DFT results

silicon in Fd-3m, Re dopant on the Si lattice site at the Shockley partial with 90° between its line and Burgers vector, Burgers vector 1/6⟨112⟩, line along ⟨110⟩, glide plane (111), core structure: glide set, with the single-period reconstruction, one defect per 15.4 Å of line; HSE06 on r2SCAN geometries (remark: the same calculation in r2SCAN missed its lab check); binding energy to the dislocation (positive if they attract, Fermi level 0.1 eV above the valence band): 1.32 eV; binding energy to the dislocation (positive if they attract, Fermi level 0.98 eV above the valence band): 1.33 eV
gallium arsenide in F-43m, Ni interstitial at the Ga core of the vacancy-type Frank partial, Burgers vector 1/3⟨111⟩, line along ⟨110⟩, fault plane (111), lowest core structure found, one defect per 16.0 Å of line; HSE06 on r2SCAN geometries (remark: the same calculation in r2SCAN missed its lab check in Si; includes the potential of a charged line, which depends on the cell); binding energy to the dislocation (positive if they attract, Fermi level 0.1 eV above the valence band): 1.05 eV; binding energy to the dislocation (positive if they attract, Fermi level 1.22 eV above the valence band): 1.05 eV
AlAs in F-43m, Al vacancy at the As core of the 30° Shockley partial, Burgers vector 1/6⟨112⟩, line along ⟨110⟩, glide plane (111), core structure: glide set, with its core atoms paired along the line, one defect per 16.1 Å of line; HSE06 on r2SCAN geometries (remark: the same calculation in r2SCAN missed its lab check in Si; includes the potential of a charged line, which depends on the cell); binding energy to the dislocation (positive if they attract, charge -2): 1.30 eV; binding energy to the dislocation (positive if they attract, charge +1): 1.48 eV; binding energy to the dislocation (positive if they attract, charge -1): 1.22 eV; binding energy to the dislocation (positive if they attract, charge -3): 1.23 eV
gallium antimonide in F-43m, Cu_i at the Ga-terminated core of the 30° Shockley partial, Burgers vector 1/6⟨112⟩, line along ⟨110⟩, glide plane (111), core structure: glide set, with its core atoms paired along the line, one defect per 17.3 Å of line; DFT-r2SCAN (remark: this method missed its lab check in Si; includes the potential of a charged line, which depends on the cell); binding energy to the dislocation (positive if they attract, Fermi level 0.09 eV above the valence band): 0.49 eV; binding energy to the dislocation (positive if they attract, Fermi level 0.36 eV above the valence band): 0.49 eV
germanium in Fd-3m, Ti interstitial at the 90° Shockley partial dislocation, Burgers vector 1/6⟨112⟩, line along ⟨110⟩, glide plane (111), core structure: glide set, with the double-period reconstruction, one defect per 16.1 Å of line; HSE06 on r2SCAN geometries (remark: the same calculation in r2SCAN missed its lab check in Si; an electronic state is unsure); binding energy to the dislocation (positive if they attract, Fermi level at mid-gap, charge 0 at the core and +1 in the bulk): 0.77 eV
zinc selenide in F-43m, In_Zn at the Zn core of the 30° Shockley partial dislocation, Burgers vector 1/6⟨112⟩, line along ⟨110⟩, glide plane (111), core structure: glide set, unreconstructed, one defect per 16.0 Å of line; DFT-r2SCAN (remark: this method missed its lab check in Si; includes the potential of a charged line, which depends on the cell); binding energy to the dislocation (positive if they attract, Fermi level 0.57 eV above the valence band): -0.26 eV; binding energy to the dislocation (positive if they attract, Fermi level 1.56 eV above the valence band): 1.26 eV
silicon carbide in P6_3mc, Ta dopant on the Si sublattice at the C core of the 30° Shockley partial on the basal plane, 4H polytype, Burgers vector 1/3⟨1-100⟩, line along ⟨11-20⟩, glide plane (0001), core structure: glide set, with its core atoms paired along the line, one defect per 12.3 Å of line; HSE06 on r2SCAN geometries (remark: the same calculation in r2SCAN missed its lab check in Si); binding energy to the dislocation (positive if they attract, Fermi level 0.46 eV above the valence band): 0.80 eV; binding energy to the dislocation (positive if they attract, Fermi level 2.39 eV above the valence band): 2.06 eV
tantalum in Im-3m, Zn_Ta at the 71° mixed 1/2⟨111⟩ dislocation, Burgers vector 1/2⟨111⟩, line along ⟨111⟩, glide plane (110), one defect per 8.5 Å of line; r2SCAN on PBEsol geometries (remark: this method missed its lab check); binding energy to the dislocation (positive if they attract): 0.72 eV